DFT results

GGA-PBEsol gives TiTaC2 (space group P2/m) a mean atomic volume of 10.4 Å³/atom.
MACE-MPA-0 (machine-learned potential) predicts that cubic ordered ZnTe0.25Se0.75 (space group P-43m, no. 215) has a mean atomic volume of 25.3 Å³/atom.
LDA gives cubic ordered GaAs0.25P0.75 (space group P-43m, no. 215) a mean atomic volume of 20.6 Å³/atom.
SevenNet-0 (machine-learned potential) gives NbW (space group Cmmm) a mean atomic volume of 17.1 Å³/atom.
GGA-PBE predicts that ScCu2PS2 (space group I4/mmm) has a mean atomic volume of 18.7 Å³/atom.
PET-MAD-S 1.6 (machine-learned potential) gives Ba2ZrTiO6 (space group Fm-3m) a mean atomic volume of 13.7 Å³/atom.
MACE-MPA-0 (machine-learned potential) gives orthorhombic Mg5Al3 (space group Amm2, no. 38) a mean atomic volume of 20.2 Å³/atom.
PET-MAD-S 1.6+D3(BJ) (machine-learned potential) predicts that chalcopyrite lithium gallium telluride (space group I-42d, no. 122) has a mean atomic volume of 29.2 Å³/atom.